Computed values

Compound & Space group & Case & Method & Remark & Result \\
\hline
2H-WSe2 & P6_3/mmc, No. 194 & (P_Se–Re_W) defect complex, 2H polytype, at the measured lattice, charge 0, Cs symmetry, local vibrational mode: the 3rd highest of 3 & RPBE & - & ω_harm 324 1/cm \\
Ag on Ti's site in amorphous TiB2 & - & mean over sites & PBEsol on r²SCAN geometries & not checked against measurements; a learned potential made the glass; sites were chosen for an easy hop of the host's atom & barrier to jump into a neighbouring Ti vacancy 0.84 eV \\
OsAl & Pm-3m & dissolved Ca, rich limits set by the pure elements or spontaneous vacancies, ignoring other compounds & DFT (r2SCAN) & this method missed its lab check; this route is in doubt & Q (V_Os mechanism, equilibrium, Os-rich, from the most stable site) 3.92 eV; equilibrium Ea for Al-vacancy-assisted diffusion from the ground-state site, Os-rich 6.71 eV; equilibrium Ea for Os-vacancy-assisted diffusion from the ground-state site, Al-rich 3.04 eV; Q (V_Al mechanism, equilibrium, Al-rich, from the most stable site) 9.36 eV \\
otherwise H-covered diamond(001)-2×1 & - & reaction H(g) + SiH3* → SiH2* + H2(g) (abstraction by a radical) at a surface C atom, next to an H-covered C atom, in-plane cell area 1.01 nm² & r²SCAN+rVV10 & - & change in zero-point energy on adsorption, before reaction 0.02 eV; zero-point correction to ΔE_rxn, from the separated reactants to the separated products 0.01 eV \\
fluorinated monoclinic HfO2(001), with 7.6 bridging F per nm², then modified (added HF: 0.9 per nm²) & - & recoil ejection of HfF from the surface, outward-normal kick to the whole HfF group, 4 Hf-O and 2 Hf-F bonds to the surface, Hf 1.74 Å below the highest atom, 1.06 nm² cell, 0 K & RPBE on r²SCAN geometries & not checked against measurements & energy cost of removing a neutral HfF group with both fragment and surface held rigid 18.06 eV \\
amorphous InGaZnO4 with a low mass density of 5.24 g cm⁻³ & - & O atom (neighbours In at 2.09 Å (which has 6 O), In at 2.11 Å (3 O), In at 2.12 Å (5 O); 3.29 Å from the defect) at an O vacancy holding one H (charge 0; as H on metal; the missing O was bonded to 1 In and 2 Zn; nearest metals Zn at 1.6 Å, Zn at 2.0 Å, In at 2.1 Å, Zn at 3.8 Å and In at 4.0 Å) & LAK on r²SCAN geometries & a learned potential made the glass; it may ionize in a larger cell; this form is never the stable one in HSE06 & s-orbital spin population in the atom's PAW sphere 0.010 electrons; p-electron spin moment of the atom within its PAW sphere 0.052 electrons \\
wurtzite ZnO & P63mc & Ag on Zn's site next to a vacancy of O, charge 0, spin 1/2, about Cs symmetry, nucleus: Zn with 3 O at 1.93 to 1.94 Å, 2.79 Å from the atom with the most spin & PBEsol on HSE06 geometries & this charge is never the stable one; the isotropic part lacks core polarization & ⁶⁷Zn isotropic hyperfine interaction A_iso 38.9 MHz; Zn-67 anisotropic HFCC A_dip (A∥ = A_iso + 2A_dip) 4.97 MHz \\
gas-phase dissociative electron attachment e⁻ + WO2(OtBu)2 → WO2(OtBu) + OtBu⁻ & - & - & ωB97M-V//ωB97X-D3(BJ) & not checked against measurements & Eth (thermochemical, 0 K) 3.01 eV \\
interstitial O in a non-crystalline In-Ga-Zn mixed oxide (In:Ga:Zn = 2:3:1 by moles of metal) & - & where, in charge state 0, a peroxide bond joins an O bound to Ga (2.09 Å) and In (2.26, 2.42 Å) with an O bound to In (2.18, 2.28 Å), EF at the conduction band bottom, referenced to half the energy of O2 & DD-PBE0 & a learned potential made the glass; not checked against measurements, and a related check on crystals missed; one site in one model; includes a lasting rearrangement of the glass & energy of formation for charge state -2 -2.44 eV \\
the reaction AlHF* → AlF* + H* on Al/Ru-terminated RuAl(110) & - & - & rev-vdW-DF2 & this method puts whole depositions too far uphill & ΔEr (each adsorbed species calculated separately) 0.06 eV \\
Pt(111)/Pca2_1-Hf0.5Zr0.5O2(111)/Pt(111) junction in short circuit & - & 6 cation planes thick, ordered alloy, fcc Pt strained to fit the film, abrupt single-domain model, polarization counted from cubic fluorite, with W in place of all the outermost cations and 1 O added for each outermost cation at its top interface, polarized away from the top interface, at the interface that the polarization points toward & r²SCAN+rVV10 & not checked against measurements; an electrode reconstructed; the film became distorted at an interface & areal density of contacts between oxygen in the film and platinum in the electrode 6.6 per nm²; smallest interatomic separation between film-side O and electrode-side Pt 2.07 Å; avg. contact length, film O to electrode Pt 2.15 Å; areal density of contacts between hafnium in the film and platinum in the electrode 13.3 per nm²; smallest interatomic separation between film-side Hf and electrode-side Pt 2.84 Å; avg. contact length, film Hf to electrode Pt 3.27 Å \\
amorphous In-Ga-Zn-O (In:Ga:Zn = 2:1:3) & - & O atom (bonded to 1 In, 1 Ga and 2 Zn; 3.62 Å from the defect) at an O vacancy holding one H (charge -1; as H on metal; the missing O was bonded to 1 In and 3 Zn; nearest metals In at 1.6 Å, Zn at 2.0 Å, Zn at 2.0 Å, Zn at 2.2 Å and Zn at 3.1 Å) & DFT (r2SCAN) & not checked against measurements; a learned potential made the glass; it may ionize in a larger cell; metals trap two of the electrons, and in HSE06 such forms are almost never as stable as charge +1; without the cell's charged background, about 0.2 eV higher per unit of positive charge; with the core hole its sign may differ & initial-state O 1s core-level binding energy shift relative to the O average in the defect-free film -0.74 eV; initial-state O 1s core-level shift (CLS) from the same atom's binding energy in the pristine structure -0.06 eV \\
the aqueous cleavage of the Si-N bond of Si(NHSiH3)2(NH2)-NH2 (a cluster model of silicon nitride) by H3PO4 & - & 3 further explicit waters, etchant at 1 mol/L, associative path & PBE0-D3(BJ)/SMD//B3LYP-D4 & this method missed its lab check; the change with temperature is unreliable; rough, as its top isn't a saddle; ωB97M-V's Si-N barriers are far below those from measured etch rates & log10 of the per-bond transition state theory rate in s⁻¹ at 80 °C in 1 M etchant 9.1 \\
SiH3N(CH3)2 adsorbed on Ni-terminated δ-Ni2Si(100) (axes b < a < c) precovered with 2.9 CH2CHCH2 per nm² & - & 1.05 nm² cell & RPBE//rev-vdW-DF2 & the same calculation in rev-vdW-DF2 missed its lab check on clean surfaces; the layer rearranges into a higher form than its reference, and a lower one may exist; it may split as it lands; an adsorbed state may be short-lived & ΔΔE_ads vs. clean surface (positive = weaker binding) 1.05 eV \\
cubic GaSb & F-43m, No. 216 & Ga recoil, one 7.57 eV recoil event along [0.27 -0.77 1] in a 144-atom cell at 0 K, 4-fold coordinated by Sb, launched 48° from the vector to a bonded neighbour, initial line of flight passing 1.1 Å from the Ga atom 4.2 Å ahead & r²SCAN molecular dynamics & - & number of surviving Ga vacancies 1; number of surviving Sb vacancies 0.00; residual misplaced atom count (interstitial, shifted or anti-site) 1; number of atoms that replaced another atom of the same element 0.00; final displacement of the primary knock-on atom 5.2 Å \\
bixbyite In2O3 & - & (Sn_In–V_In) defect complex, 6-fold O-coordinated In site (mean distance 2.18 Å) and 6-fold O-coordinated In site (mean distance 2.19 Å), total magnetic moment 1 μB for q = -1 and 0 μB for q = -2, metastable configuration for q = -2 & DD-r²SCAN & one charge is never the lowest (negative U); such values missed their lab check & photon energy of vertical emission on electron capture at charge -1, if radiative 0.14 eV; vertical optical ionization energy, electron to the conduction band, initial charge state -2 2.39 eV \\